Computed values

formula & symmetry & measured & theory & result \\
\hline
orthorhombic WO(P2O7) & Pnma & - & r2SCAN shifted to the HSE06 gap & refractive index at 589 nm (along a) 1.82; refractive index at 589 nm (along b) 1.86; refractive index at 589 nm (along c) 1.79 \\
tetragonal Li2HgSiO4 & I-42m & - & r2SCAN shifted to the HSE06 gap & refractive index at 589 nm (across c) 1.94; refractive index at 589 nm (along c) 1.85 \\
trigonal SrAgIO6 & P312 & - & r2SCAN shifted to the HSE06 gap & refractive index at 589 nm (across c) 2.88; refractive index at 589 nm (along c) 2.15 \\
monoclinic Li4NiRuO6 & C2 & - & r2SCAN+U shifted to the HSE06 gap & refractive index at 589 nm (at 5° from c) 2.33; refractive index at 589 nm (nearly perpendicular to the bc plane) 2.76; refractive index at 589 nm (along b) 2.80 \\
rhombohedral Sc3O3Se & R-3 & - & r2SCAN shifted to the HSE06 gap & refractive index at 589 nm (across c) 1.99; refractive index at 589 nm (along c) 1.65 \\
monoclinic C6H12N2O4 & P21 & - & r2SCAN+rVV10 shifted to the HSE06 gap & refractive index at 589 nm (at 38° from c) 1.60; refractive index at 589 nm (along b) 1.60; refractive index at 589 nm (at 19° from a) 1.62 \\
tetragonal Rb2CuBr4 & P4/mmm & - & r2SCAN+rVV10 shifted to the HSE06 gap & refractive index at 589 nm (across c) 2.31; refractive index at 589 nm (along c) 1.63 \\
ZnTcF6 & P-31c & - & r2SCAN shifted to the HSE06 gap & refractive index at 589 nm (across c) 1.64; refractive index at 589 nm (along c) 1.66 \\
NaPO3 & P-1 & NaPO3 (amorphous): refractive index = 1.485 (at 589 nm, glass) & r2SCAN shifted to the HSE06 gap & refractive index at 589 nm (along a) 1.52; refractive index at 589 nm (at 36° from b) 1.53; refractive index at 589 nm (at 41° from c) 1.55 \\
tetragonal BeSO4·4H2O & I-4c2 & refractive index = 1.4658 (at 752.5 nm, in the basal plane, 298 K), refractive index = 1.4395 (single crystal, at 589 nm, along c) & r2SCAN+rVV10 shifted to the HSE06 gap & refractive index at 589 nm (across c) 1.49; refractive index at 589 nm (along c) 1.45 \\
monoclinic Cs2SrPuO4 & P2/m & - & r2SCAN shifted to the HSE06 gap & refractive index at 589 nm (at 43° from c) 1.88; refractive index at 589 nm (along b) 1.96; refractive index at 589 nm (at 25° from a) 2.01 \\
trigonal TlGd(SeO4)2 & P-3m1 & - & r2SCAN shifted to the HSE06 gap & refractive index at 589 nm (across c) 1.72; refractive index at 589 nm (along c) 1.76 \\